Ni3Gd2Si [R-3m]; r2SCAN+rVV10 (remark: the magnetic order is undecided); total magnetic moment per atom 0.0 μB/atom
Li3La2B3O9 [P21/c]; DFT-r2SCAN; total magnetic moment per atom 0.0 μB/atom
Bi8MoAs7S24 [P1]; HSEsol; total magnetic moment per atom 0.0 μB/atom
Al8Ga7AgSb16 [P1]; DFT-PBEsol; total magnetic moment per atom 0.0 μB/atom
KGeP [P63mc]; r2SCAN+rVV10; total magnetic moment per atom 0.0 μB/atom
CuSr2O2Cl [R-3m]; r2SCAN+rVV10; total magnetic moment per atom 0.0 μB/atom
Cd3Sr5 [I4/mcm]; DFT-r2SCAN; total magnetic moment per atom 0.0 μB/atom
Ti2Si3 [Immm]; DFT-r2SCAN; total magnetic moment per atom 0.0 μB/atom
La2O2Te (lanthanum oxytelluride) [I4/mmm]; r2SCAN+D4; total magnetic moment per atom 0.0 μB/atom
Al16Si8Se7S [I-4]; r2SCANh; total magnetic moment per atom 0.0 μB/atom
RhW15B16 [C2]; DFT-r2SCAN; total magnetic moment per atom 0.0 μB/atom
Al2CS [R-3m]; r2SCAN+rVV10; total magnetic moment per atom 0.0 μB/atom
SrTa2O6 (strontium metatantalate) [Imma]; DFT-r2SCAN; total magnetic moment per atom 0.0 μB/atom
La4P3S [Cmmm]; r2SCAN+rVV10; total magnetic moment per atom 0.0 μB/atom
RuTeSe [P213]; r2SCAN+rVV10; total magnetic moment per atom 0.0 μB/atom
La2NiCoO6 [R-3]; DFT-HSE06; total magnetic moment per atom 0.3 μB/atom